First-principles data

monoclinic Cd<sub>3</sub>HgSTe<sub>2</sub>Se in Cm; HSE06@PBE; computed VBM–CBM gap 0.87 eV